Calculated properties

| Formula | Method | Remark | Result |
|---|---|---|---|
| amorphous gallium indium zinc oxide (In/(Ga+In+Zn) = 0.33, Zn/(Ga+In+Zn) = 0.33) | r2SCAN+rVV10 | a learned potential made the glass | density 5.927 g/cm³; Young's modulus 106 GPa; mean coordination of the cations 4.78; mean bond length 2.020 Å; formation energy -1.79 eV/atom |
| amorphous Si0.72Al0.28O1.86 | r2SCAN+rVV10 | a learned potential made the glass | density 2.383 g/cm³; Young's modulus 74.7 GPa; mean coordination of the cations 4.03; mean bond length 1.659 Å; formation energy -3.00 eV/atom |
| amorphous Co0.77Ta0.17Ge0.06 | r2SCAN | a learned potential made the glass | density 10.96 g/cm³; mean coordination 12.5; mean bond length 2.590 Å; formation energy 0.0417 eV/atom |
| amorphous Zr53La26Ta11Hf10 oxide | r2SCAN+rVV10 | a learned potential made the glass | density 6.376 g/cm³; Young's modulus 122 GPa; mean coordination of the cations 6.60; mean bond length 2.224 Å; formation energy -3.65 eV/atom |
| amorphous Zn0.4Ga0.27Al0.17Sn0.16O1.38 | r2SCAN+rVV10 | a learned potential made the glass | density 5.260 g/cm³; Young's modulus 118 GPa; mean coordination of the cations 4.58; mean bond length 1.943 Å; formation energy -2.04 eV/atom |
| amorphous Ta0.72Zr0.23Nb0.05O2.38 | r2SCAN+rVV10 | a learned potential made the glass | density 6.881 g/cm³; Young's modulus 89.6 GPa; mean coordination of the cations 5.83; mean bond length 2.011 Å; formation energy -3.13 eV/atom |
| amorphous Se0.71S0.21Sn0.08 | r2SCAN+rVV10 | a learned potential made the glass | density 3.959 g/cm³; Young's modulus 12.0 GPa; mean coordination 2.17; mean bond length 2.369 Å; formation energy 0.0180 eV/atom |
| amorphous Zr47Si29Y24 oxide | r2SCAN+rVV10 | a learned potential made the glass | density 4.537 g/cm³; Young's modulus 110 GPa; mean coordination of the cations 5.66; mean bond length 2.079 Å; formation energy -3.50 eV/atom |
| amorphous Al0.55Hf0.26Sr0.19O1.53 | r2SCAN+rVV10 | a learned potential made the glass | density 5.213 g/cm³; Young's modulus 109 GPa; mean coordination of the cations 5.30; mean bond length 2.081 Å; formation energy -3.38 eV/atom |
| amorphous Sn0.54Ga0.23In0.14Zn0.09O1.72 | r2SCAN+rVV10 | a learned potential made the glass | density 6.371 g/cm³; Young's modulus 128 GPa; mean coordination of the cations 5.52; mean bond length 2.044 Å; formation energy -1.80 eV/atom |
| amorphous Se0.44Ge0.33Si0.17Ga0.06 | a learned potential | - | density 4.209 g/cm³; number density 37.45 atoms/nm³; mean coordination 3.166 |
| amorphous Ti0.46Nb0.3Ge0.24O2.15 | r2SCAN+rVV10 | a learned potential made the glass | density 4.069 g/cm³; Young's modulus 85.1 GPa; mean coordination of the cations 5.21; mean bond length 1.905 Å; formation energy -2.77 eV/atom |
| amorphous Hf0.39Zr0.39Al0.22O1.89 | r2SCAN+rVV10 | a learned potential made the glass | density 6.622 g/cm³; Young's modulus 140 GPa; mean coordination of the cations 6.03; mean bond length 2.065 Å; formation energy -3.59 eV/atom |
| amorphous Ti0.4Hf0.3Ta0.3O2.15 | r2SCAN+rVV10 | a learned potential made the glass | density 6.755 g/cm³; Young's modulus 103 GPa; mean coordination of the cations 5.81; mean bond length 1.997 Å; formation energy -3.32 eV/atom |
| amorphous Al0.58Si0.34Ti0.08O1.71 | r2SCAN+rVV10 | a learned potential made the glass | density 2.920 g/cm³; Young's modulus 111 GPa; mean coordination of the cations 4.37; mean bond length 1.760 Å; formation energy -3.10 eV/atom |
| amorphous La63Zr29Al8 oxide | r2SCAN+rVV10 | a learned potential made the glass | density 5.840 g/cm³; Young's modulus 91.6 GPa; mean coordination of the cations 6.35; mean bond length 2.338 Å; formation energy -3.68 eV/atom |
| amorphous Al72Y28 oxide | r2SCAN+rVV10 | a learned potential made the glass | density 3.801 g/cm³; Young's modulus 141 GPa; mean coordination of the cations 5.08; mean bond length 1.990 Å; formation energy -3.42 eV/atom |
| amorphous Te0.64S0.22Ge0.14 | r2SCAN+rVV10 | a learned potential made the glass | density 4.851 g/cm³; Young's modulus 17.0 GPa; mean coordination 2.36; mean bond length 2.584 Å; formation energy -0.0166 eV/atom |
| amorphous Hf0.44Al0.23Ta0.18Zr0.15O1.98 | r2SCAN+rVV10 | a learned potential made the glass | density 7.557 g/cm³; Young's modulus 143 GPa; mean coordination of the cations 6.00; mean bond length 2.037 Å; formation energy -3.47 eV/atom |
| amorphous In0.36Al0.26Ga0.24Sn0.14O1.57 | r2SCAN+rVV10 | a learned potential made the glass | density 5.635 g/cm³; Young's modulus 124 GPa; mean coordination of the cations 5.15; mean bond length 2.000 Å; formation energy -2.19 eV/atom |
| amorphous Al0.67Hf0.24Ti0.09O1.67 | r2SCAN+rVV10 | a learned potential made the glass | density 5.200 g/cm³; Young's modulus 161 GPa; mean coordination of the cations 5.22; mean bond length 1.916 Å; formation energy -3.36 eV/atom |
| amorphous hafnium aluminum barium oxynitride (Hf0.57Al0.26Ba0.17O0.696N0.669) | r2SCAN+rVV10 | a learned potential made the glass | density 7.420 g/cm³; Young's modulus 116 GPa; mean coordination of the cations 5.40; mean bond length 2.233 Å; formation energy -2.51 eV/atom |
| amorphous Fe0.65Ni0.19B0.16 | r2SCAN | a learned potential made the glass | density 7.645 g/cm³; mean coordination 12.3; mean bond length 2.476 Å; formation energy 0.0325 eV/atom |
| amorphous In0.59Hf0.18Zn0.18Ga0.05O1.5 | r2SCAN+rVV10 | a learned potential made the glass | density 7.298 g/cm³; Young's modulus 124 GPa; mean coordination of the cations 5.58; mean bond length 2.123 Å; formation energy -2.18 eV/atom |
| amorphous Co71B17Y12 | r2SCAN | a learned potential made the glass | density 7.453 g/cm³; mean coordination 11.8; mean bond length 2.539 Å; formation energy -0.0132 eV/atom |
| amorphous La64Hf16Al12Si8 oxynitride with 11% N | r2SCAN+rVV10 | a learned potential made the glass | density 6.264 g/cm³; Young's modulus 91.5 GPa; mean coordination of the cations 6.00; mean bond length 2.326 Å; formation energy -3.39 eV/atom |
| amorphous Fe0.56B0.24Ti0.2 | r2SCAN | a learned potential made the glass | density 6.478 g/cm³; mean coordination 11.9; mean bond length 2.513 Å; formation energy -0.120 eV/atom |
| amorphous Fe0.64Ni0.24Nb0.12 | r2SCAN | a learned potential made the glass | density 8.152 g/cm³; mean coordination 12.6; mean bond length 2.617 Å; formation energy 0.0798 eV/atom |
| amorphous Al0.48Zr0.3Hf0.22O1.76 | r2SCAN+rVV10 | a learned potential made the glass | density 5.546 g/cm³; Young's modulus 146 GPa; mean coordination of the cations 5.58; mean bond length 1.996 Å; formation energy -3.46 eV/atom |
| amorphous Hf0.52Sr0.19Si0.18Zr0.11O1.81 | r2SCAN+rVV10 | a learned potential made the glass | density 6.654 g/cm³; Young's modulus 99.5 GPa; mean coordination of the cations 6.07; mean bond length 2.173 Å; formation energy -3.53 eV/atom |
| amorphous Ti0.54Sr0.46O1.54 | r2SCAN+rVV10 | a learned potential made the glass | density 4.186 g/cm³; Young's modulus 78.7 GPa; mean coordination of the cations 6.12; mean bond length 2.278 Å; formation energy -3.37 eV/atom |
| amorphous ZrTiOx (Zr:Ti = 91:9) | r2SCAN+rVV10 | a learned potential made the glass | density 5.379 g/cm³; Young's modulus 143 GPa; mean coordination of the cations 6.46; mean bond length 2.114 Å; formation energy -3.63 eV/atom |